TiTaVC3 (titanium tantalum vanadium carbide) (space group I4mm)
functional: GGA-PBEsol
calculated band gap E_g: 0.00 eV

rutile SnO2 (space group P4_2/mnm), biaxially strained by +1.5% in the (001) plane
functional: GW (G0W0@PBE)
calculated band gap E_g: 2.07 eV
measured: SnO2 (P42/mnm): band gap = 3.5 eV (n-type electrode)

SiGe (space group Pmma), biaxially strained by -1% in the (001) plane
functional: GW (G0W0@PBE)
calculated band gap E_g: 0.73 eV
measured: Si0.5Ge0.5 (alloy, amorphous): optical gap = 1.45 eV (film, hydrogenated a-Si,Ge:H, about 50 at.% Ge, glow discharge, Tauc plot)

6H-SiC (space group P63mc), +1.6% uniaxial strain along [0001], other dimensions held
functional: GGA-PBEsol
calculated band gap E_g: 1.84 eV
measured: unstrained SiC (6H, P63mc): band gap = 3.0 eV (298 K)

intermetallic W3Mo (space group P4/mmm)
functional: GGA-PBE
calculated band gap E_g: 0.00 eV

δ-HAlO2 (space group Pmn2_1), biaxially strained by +1.5% in the (001) plane
functional: HSE06
calculated band gap E_g: 7.65 eV

TaN (tantalum nitride) (space group P6_3/mmc)
functional: GGA-PBEsol
calculated band gap E_g: 0.00 eV
measured: TaN (ε, hexagonal, P-62m): band gap = 0 eV (a metal, no gap)

In3P2As (space group I-4m2)
functional: GGA-PBEsol
calculated band gap E_g: 0.21 eV